Simulation summary

- MnFeBO4 [Pnma]: r2SCAN+U shear modulus of elasticity 96 GPa, Young's modulus 247 GPa
- CaCrO3 [P4/mbm]: r2SCAN+U shear modulus of elasticity 116 GPa, Young's modulus 290 GPa
- MnCoRhSb [F-43m]: r²SCAN shear modulus of elasticity 71 GPa, Young's modulus 187 GPa
- Fe3CrO6 [Ia-3]: r2SCAN+U shear modulus of elasticity 88 GPa, Young's modulus 231 GPa
- ZnGa2S4 [P-42m]: GGA-PBEsol shear modulus of elasticity 33 GPa, Young's modulus 83 GPa
- Sc2V2O7 [Fd-3m]: r²SCAN shear modulus of elasticity 99 GPa, Young's modulus 259 GPa
- CrTh2N3 [Immm]: GGA-PBEsol shear modulus of elasticity 116 GPa, Young's modulus 293 GPa
- Mn3Co4Al [Im-3m]: r²SCAN shear modulus of elasticity 124 GPa, Young's modulus 309 GPa
- Hf2Ta4Co6Si [R-3m]: r²SCAN shear modulus of elasticity 117 GPa, Young's modulus 299 GPa
- SiSeBr2 [Pna2_1]: r²SCAN shear modulus of elasticity 4 GPa, Young's modulus 10 GPa
- LiCuVO4 [Imma]: r²SCAN shear modulus of elasticity 52 GPa, Young's modulus 134 GPa
- Na9Ni7Al12O36 [Amm2]: r²SCAN shear modulus of elasticity 53 GPa, Young's modulus 134 GPa
- Fe2Co4AlGe [P4/mmm]: r²SCAN shear modulus of elasticity 114 GPa, Young's modulus 289 GPa
- Mn3CdN [Pm-3m]: r²SCAN shear modulus of elasticity 84 GPa, Young's modulus 206 GPa
- Ti5Mn4 [P-3m1]: r²SCAN shear modulus of elasticity 52 GPa, Young's modulus 128 GPa
- Li3AlF6 [C2/m]: r²SCAN shear modulus of elasticity 36 GPa, Young's modulus 86 GPa
- Mn2CoAl3 [C2/m]: r²SCAN shear modulus of elasticity 80 GPa, Young's modulus 196 GPa
- S6O18 [P-1]: r2SCAN+D4 shear modulus of elasticity 8 GPa, Young's modulus 20 GPa
- Mn5NiSi6 [P2_1/m]: r²SCAN shear modulus of elasticity 80 GPa, Young's modulus 193 GPa
- Zr2VAl3 [R-3m]: r²SCAN shear modulus of elasticity 94 GPa, Young's modulus 224 GPa
- Ta2NbN5 [Cmcm]: r²SCAN shear modulus of elasticity 104 GPa, Young's modulus 274 GPa
- SrMn2SiAs [I4mm]: r²SCAN shear modulus of elasticity 43 GPa, Young's modulus 101 GPa
- La2Mn4GeSiC2 [Amm2]: r²SCAN shear modulus of elasticity 66 GPa, Young's modulus 159 GPa
- YHfNi2Si2 [P-6m2]: r²SCAN shear modulus of elasticity 84 GPa, Young's modulus 210 GPa
- Bi3O2S2Cl [I4mm]: r2SCAN+rVV10 shear modulus of elasticity 29 GPa, Young's modulus 76 GPa
- BeIn2GeSb4 [I-4]: r²SCAN shear modulus of elasticity 30 GPa, Young's modulus 75 GPa
- VMoO5F [P1]: r2SCAN+rVV10 shear modulus of elasticity 46 GPa
- MnBe3 [I4/mmm]: r²SCAN shear modulus of elasticity 134 GPa, Young's modulus 316 GPa
- Ti3Mo [Immm]: GGA-PBEsol shear modulus of elasticity 53 GPa, Young's modulus 140 GPa
- Fe4W2O9 [Cc]: r2SCAN+U shear modulus of elasticity 54 GPa, Young's modulus 144 GPa
- Ti6Se7S2 [R-3]: r²SCAN shear modulus of elasticity 20 GPa, Young's modulus 50 GPa
- ZrN [P6_3/mmc]: GGA-PBEsol shear modulus of elasticity 127.7 GPa, Young's modulus 326 GPa; vs lab value: ZrN (cubic rocksalt, Fm-3m): shear modulus 157 GPa; ZrN (fcc, Fm-3m): Young's modulus 510 GPa